## monoclinic MgSnP<sub>2</sub>O<sub>8</sub> (space group C2/m, #12)
mBJ results
electron effective mass: 0.73 m_e

## cubic xenon (space group Fm-3m, #225)
DFT-LDA results
electron effective mass: 0.45 m_e

## orthorhombic calcium carbonate (space group Pmmn, #59), keeping the SrCO<sub>3</sub> lattice
HSE results
remark: doubtful
electron effective mass: 2.15 m_e

## monoclinic Cd<sub>3</sub>Zn<sub>4</sub>Te<sub>7</sub> (space group Cm, #8)
GGA-PBEsol results
electron effective mass: 0.07 m_e

## rhombohedral Y<sub>6</sub>WS<sub>12</sub> (space group R-3, #148), -2.4% (0001) biaxial strain, out-of-plane dimension fixed
GLLB-SC results
electron effective mass: 0.81 m_e

## monoclinic Si<sub>2</sub>H<sub>8</sub>N<sub>2</sub> (space group P2<sub>1</sub>/c, #14), at p = 2 GPa
r2SCAN+D3(BJ) results
electron effective mass: 0.60 m_e

## rhombohedral bismuth iron oxide
GGA-PBEsol results
remark: doubtful: two programs disagree under PBEsol
electron effective mass: 3.88 m_e

## monoclinic C<sub>6</sub>H<sub>6</sub>BrN (space group P2<sub>1</sub>/m, #11)
rVV10 results
electron effective mass: 3.67 m_e

## trigonal TlMgSbBr<sub>6</sub> (space group P312, #149), at p = 0.5 GPa
GGA-PBEsol results
electron effective mass: 0.98 m_e

## triclinic C<sub>2</sub>H<sub>18</sub>CdN<sub>2</sub>O<sub>12</sub>S<sub>2</sub> (space group P-1, #2), at p = 1 GPa
rVV10 results
remark: doubtful: the cell isn't fully relaxed
electron effective mass: 0.81 m_e

## tetragonal AuAlGeSe<sub>4</sub> (space group I-4, #82)
HSE results
electron effective mass: 0.17 m_e

## monoclinic BaGe<sub>3</sub>Te<sub>4</sub> (space group Pm, #6), under biaxial strain of +1.5% in the (100) plane
GGA-PBEsol results
remark: doubtful
electron effective mass: 0.44 m_e

## monoclinic C<sub>2</sub>CdN<sub>2</sub>Se<sub>2</sub> (space group P2<sub>1</sub>/c, #14)
r2SCAN+D3(BJ) results
electron effective mass: 0.98 m_e

## HfO3 (space group Cmcm), -0.5% biaxial strain in the (010) plane
rev-vdW-DF2 results
electron effective mass: 0.98 m_e

## Mg2HgZnS4 (space group I-42m), +0.75% shear strain between [100] and [001]
vdW-DF-cx results
electron effective mass: 0.19 m_e

## monoclinic C<sub>5</sub>H<sub>8</sub>F<sub>4</sub>N<sub>2</sub>O (space group C2/c, #15), +1.5% (001) biaxial strain, out-of-plane dimension fixed
HSE06+D3(BJ) results
remark: doubtful
electron effective mass: 2.29 m_e